We ran SCAN on Rh2CdPbGe2 (space group Cm) (remark: doubtful: it includes the strain energy of another functional's geometry) and found that its mixing enthalpy with respect to Fmm2 Rh2CdPb3 and Fmm2 Rh2CdGe3 is 50.19 meV atom⁻¹.